Calculated properties

formula	case	theory	remark	thermochemical threshold energy at 0 K [eV]
gas-phase dissociative electron attachment e⁻ + PH2(NMe2) → PH(NMe2) + H⁻	-	B2GP-PLYP-D3(BJ)//ωB97X-D3(BJ)	not checked against measurements	2.53
the gas-phase dissociative electron attachment e⁻ + IrClBr → IrBr + Cl⁻	-	CCSD(T)//ωB97X-D3(BJ)	not checked against measurements	0.39
gas-phase ion-pair formation e⁻ + MoCl(NCMe)2 → Mo(NCMe)2⁺ + Cl⁻ + e⁻	NCMe: acetonitrile	B2GP-PLYP-D3(BJ)//ωB97X-D3(BJ)	not checked against measurements	4.78
the gas-phase dissociative electron attachment e⁻ + CHFBr2 → CHBr2 + F⁻	-	CCSD(T)//ωB97X-D3(BJ)	not checked against measurements	1.22
gas-phase ion-pair formation e⁻ + GaH(NMe2)2 → Ga(NMe2)2⁺ + H⁻ + e⁻	-	r2SCAN-D4//ωB97X-D3(BJ)	not checked against measurements	8.98
gas-phase ion-pair formation e⁻ + iPrCpH → iPrCp⁺ (rearranged) + H⁻ + e⁻	parent molecule: 1-isopropylcyclopentadiene	ωB97M-V//ωB97X-D3(BJ)	not checked against measurements	9.68
gas-phase dissociative ionization e⁻ + InMe2(NC4H8) → InMe2 + NC4H8⁺ (rearranged) + 2 e⁻	ligand: pyrrolidino	PBE0-D3(BJ)//ωB97X-D3(BJ)	not checked against measurements	7.78
gas-phase dissociative ionization e⁻ + n-C3F7I → C2F5 + CF2I⁺ + 2 e⁻	parent molecule: heptafluoro-1-iodopropane	PBE0-D3(BJ)//ωB97X-D3(BJ)	-	11.57
gas-phase dissociative electron attachment e⁻ + Nb(NtBu)H3 → Nb(NtBu)H2 + H⁻	-	PBE0-D3(BJ)//ωB97X-D3(BJ)	not checked against measurements	2.33
gas-phase dissociative electron attachment e⁻ + HfEtCl2 → HfCl2⁻ + C2H5	-	B2GP-PLYP-D3(BJ)//ωB97X-D3(BJ)	not checked against measurements	1.56
gas-phase dissociative ionization e⁻ + La(iPr-fmd) → La⁺ + iPr-fmd + 2 e⁻	iPr-fmd: N,N'-diisopropylformamidinato	ωB97M-V//ωB97X-D3(BJ)	not checked against measurements; a ground state's spin is unsure; an atom's spin-orbit lowering may be too small	10.00
the gas-phase ion-pair formation e⁻ + SiHFI2 → SiHI2⁺ + F⁻ + e⁻	-	B2GP-PLYP-D3(BJ)//ωB97X-D3(BJ)	not checked against measurements	10.20